Crystal & Case & Theory & Remark & Result \\
\hline
BPSG dielectric containing three boron and two phosphorus atoms per 14 silicon atoms (represented by Si28B6P4O75) & reaction P=O + NH3 → P(NH2)-OH of one molecule with one P=O bond, minimum from a search over such bonds & r2SCAN+rVV10 & this method missed its lab check on reaction energies; the glass is a bond-switching model & net reaction energy E_rxn (reference: molecule in vacuum and empty glass matrix, negative values favorable) -0.26 eV \\
amorphous SiO2 with 4.1 OH/nm² & reaction O-H* + Ru(cymene)(chd) → O-Ru(cymene)(chd·H)* (Ru(cymene)(chd) = (1,3-cyclohexadiene)(p-cymene)ruthenium), 1.45 nm² of surface per supercell & rev-vdW-DF2//r2SCAN+rVV10 & not checked against measurements; one patch of a glass that a learned potential made; the slab has a lower form & energy of the adsorbed products relative to the separated reactants -1.03 eV \\
rearrangement of a ring-shaped C5 cluster adsorbed on Ru(0001) into adsorbed CCCCC & ring-C5: a ring of bare carbon atoms & optB88-vdW//rev-vdW-DF2 & not checked against measurements & reaction energy at infinite separation of the adsorbed species -1.60 eV \\
(0001) surface of β-Si3N4 with 6.0 OH and 6.0 NH groups per square nanometre & reaction O-H* + Ru(tmm)(CO)3 → O-Ru(CO)3(tmm·H)* (Ru(tmm)(CO)3 = tricarbonyl(trimethylenemethane)ruthenium) at a full inhibitor layer of (dimethylamino)trimethylsilane (bound by SiMe3(NMe2) + H* → SiC3H9* + C2H7N; 2.0 per nm²), 1.50 nm² of surface per supercell & HSE06-D3(BJ)//r2SCAN+rVV10 & not checked against measurements; the slab has a lower form & energy of the adsorbed products relative to the separated reactants 1.77 eV \\
P-doped silica glass (PSG, atomic P/Si = 1/8, Si32P4O74 supercell) & reaction Si-O + HF → Si-F + H-O of one molecule with one Si-O bond, a single typical 1.62 Å bond between the attacked Si (bound to 4 O) and the leaving O (bound to 2 Si, bond angle 148°) & PBE0-D3(BJ) on r2SCAN+rVV10 geometries & the same calculation in r2SCAN+rVV10 missed its lab check on reaction energies; the glass is a bond-switching model & net reaction energy E_rxn (reference: molecule in vacuum and empty glass matrix, negative values favorable) 0.28 eV \\
conversion of Al(CH3CH(CH2)CH3)F(ad) to AlF(ad) + CH3CH(CH2)CH3(ad) on the mixed Al/Co termination of CoAl(110) & - & RPBE//rev-vdW-DF2 & this method puts whole depositions too far uphill & reaction energy at infinite separation of the adsorbed species 0.00 eV \\
reaction Ta(N(CH3)2)3N* + H* → Ta(N(CH3)2)2N* + HN(CH3)2* on N-terminated ε-TaN(10-11) & - & optB88-vdW//rev-vdW-DF2 & this method puts whole depositions too far uphill & reaction energy at infinite separation of the adsorbed species -0.14 eV \\
the reaction Ti(NH)F3* → TiF3* + NH* on N/Ti-terminated TiN(100) & - & RPBE//rev-vdW-DF2 & this method puts whole depositions too far uphill & reaction energy at infinite separation of the adsorbed species 1.74 eV \\
AlH3(N(CH3)3)* → AlH3* + N(CH3)3* on the Ir(111) surface & - & RPBE//rev-vdW-DF2 & this method puts whole depositions too far uphill; a bond is so stretched that an adsorbate may be little more than its pieces & reaction energy at infinite separation of the adsorbed species 0.62 eV \\
hydroxylated monoclinic HfO2(-111) with 2.3 terminal and 2.3 bridging OH/nm² & reaction O-H* + GaEt3 → O-GaEt2* + C2H6 (first ligand exchange), slab model with a 1.31 nm² lateral cell & r2SCAN+rVV10 & not checked against measurements; other bonds change too & energy of reaction between isolated reactants and isolated products -2.44 eV; reaction energy from separated reactants to adsorbed products, before desorption -1.74 eV \\
the reaction tmeda* → CH3N(CH2)CH2CH2N(CH3)CH3* + H* on Al/Ni-terminated NiAl(110) & tmeda: tetramethylethylenediamine & rev-vdW-DF2 & not checked against measurements & reaction energy at infinite separation of the adsorbed species 0.41 eV \\
elementary step SiCl3I* → SiCl3* + I* on the Si termination of C54-TiSi2(111) at 8.8 nm⁻² Si precoverage & slab area 1.36 × 10⁻¹⁴ cm² per cell & optB88-vdW//rev-vdW-DF2 & not checked against measurements & reaction energy at infinite separation of the adsorbed species -0.77 eV \\
reaction MoO2(acac)* → MoO(acac)* + O* on Mo(111) & acac: acetylacetonate & RPBE//rev-vdW-DF2 & this method puts whole depositions too far uphill & reaction energy at infinite separation of the adsorbed species -0.04 eV \\
the reaction SiI* → I* + Si* on Cu(111) & - & rev-vdW-DF2 & not checked against measurements & reaction energy at infinite separation of the adsorbed species -0.29 eV \\
the reaction CH2OH* → CH2* + OH* on Rh(211) & - & RPBE//rev-vdW-DF2 & not checked against measurements & reaction energy at infinite separation of the adsorbed species -0.66 eV \\
LaAlO3 with an amorphous structure & reaction La-O + NH3 → La-NH2 + H-O of one molecule with one La-O bond, one site picked for a low TS, d(La–O) = 2.79 Å, CN(attacked La) = 6 O, CN(leaving O) = 4 La, ∠La–O–La = 87°, 127°, 130° to the bond & rev-vdW-DF2 on r2SCAN+rVV10 geometries & the same calculation in r2SCAN+rVV10 missed its lab check on reaction energies; a learned potential made the glass; other bonds change too; the search is unsure in glasses with a metal; the attacked bond doesn't fully break & net reaction energy E_rxn (reference: molecule in vacuum and empty glass matrix, negative values favorable) -0.27 eV \\
SiH3F_ads → SiH2F_ads + H_ads on silicon-terminated CoSi2(111) & - & rev-vdW-DF2 & not checked against measurements & reaction energy at infinite separation of the adsorbed species -0.99 eV \\
otherwise H-covered Si(110) & reaction SiH3* → SiH* + H2(g) (elimination from an adsorbed fragment; the group's H leaves with one of its own H atoms) at two bonded surface atoms (Si-SiH3 and Si-H), 1.25 nm² cell & r2SCAN+rVV10 & not checked against measurements & reaction energy with products at infinite separation 2.18 eV; reaction energy to the adsorbed products, before desorption 2.10 eV; E_des of the gaseous product 0.08 eV \\
elementary step CHNH* → HCN* + H* on the Ni-terminated (100) surface of δ-Ni2Si (axes b < a < c) & - & rev-vdW-DF2 & not checked against measurements & reaction energy at infinite separation of the adsorbed species 0.42 eV \\
surface reaction CHCCHCHC_ads → CCHCHC_ads + CH_ads over W(110) & - & optB88-vdW//rev-vdW-DF2 & not checked against measurements & reaction energy at infinite separation of the adsorbed species -0.33 eV \\
Si2N2O with an amorphous structure & reaction Si-O + H2 → Si-H + H-O of one molecule with one Si-O bond, attack on Si bonded to 3 O and 1 N, cleaving one typical 1.6 Å bond to O that bridges 2 Si at 145° & PBE0-D3(BJ) on r2SCAN+rVV10 geometries & the same calculation in r2SCAN+rVV10 missed its lab check on reaction energies; a learned potential made the glass; the attacked bond doesn't fully break & net reaction energy E_rxn (reference: molecule in vacuum and empty glass matrix, negative values favorable) 2.02 eV \\
bare (0001) face of cobalt & reaction Ru(EtCp)2 → C14H17Ru* + H* (by C-H scission; Ru(EtCp)2 = bis(ethylcyclopentadienyl)ruthenium) at a full inhibitor layer of acetylacetone (enol) (bound by Hacac → C5H7O2* + ½ H2; 2.7 per nm²), less one molecule per cell,, 1.47 nm² of surface per supercell & r2SCAN+rVV10 & not checked against measurements; the inhibitors move aside, over an unknown barrier & energy of the adsorbed products relative to the separated reactants -0.76 eV \\
the reaction Al(N(CH3)2)2* + TiF4* → Al(N(CH3)2)2F* + TiF3* on Al-terminated γ-TiAl(110) & - & optB88-vdW//rev-vdW-DF2 & this method puts whole depositions too far uphill & reaction energy at infinite separation of the adsorbed species 0.36 eV \\
fluorosilicate glass (SiOF) with 7% F (modelled as Si36F8O68) & reaction Si-O + HF → Si-F + H-O of one molecule with one Si-O bond, at one 1.63 Å bond picked as typical, with the attacked Si bonded to 4 O, and the leaving O to 2 Si at an angle of 130° to the bond & r2SCAN on r2SCAN+rVV10 geometries & the same calculation in r2SCAN+rVV10 missed its lab check on reaction energies; the glass is a bond-switching model & net reaction energy E_rxn (reference: molecule in vacuum and empty glass matrix, negative values favorable) -0.05 eV \\